We ran r2SCAN on TaY3N4 in Cmmm and found that its shortest Ta–N distance is 2.20 angstrom and its shortest Y–N distance is 2.37 angstrom.
When ZnAg in Cmmm is calculated with r2SCAN, the nearest-neighbour Zn–Zn distance is 2.67 angstrom and the shortest Ag–Zn distance is 2.73 angstrom.
We ran r2SCAN+rVV10 on GdNaTe2 in R-3m and found that its Gd-site μ_spin magnitude (incl. SOC) is 7.00 μB.
When AlGaCu2Se2S2 in C2 is calculated with r2SCAN, the r2SCAN band gap without spin-orbit coupling is 1.34 eV.
When Ca5Bi2As2 in Cmce is calculated with HSE06, the calculated Eg (with SOC) is 0.00 eV.
We ran r2SCAN on Ir3Rh4Mn2 in C2/m and found that its total DOS at the Fermi energy calculated with SOC is 0.93 per eV per atom and its cohesion energy calculated with SO coupling is 5.40 eV/atom.
We ran r2SCAN+U on Co3Li4OF11 in P1 and found that its E_hull is 78 meV/atom and its volumetric mass density is 3.69 g/cm^3.
When K2BaSnTe4 in I-42m is calculated with r2SCAN+rVV10 shifted to the HSE06 gap, the static refractive index n(0) is 2.55, the high-frequency relative permittivity is 6.52, the real part of the complex refractive index at 589 nm is 2.99, the long-wavelength birefringence is 0.045, the birefringence Δn at 589 nm is 0.025 and the absorption threshold for vertical transitions at α = 1 μm⁻¹ is 2.28 eV.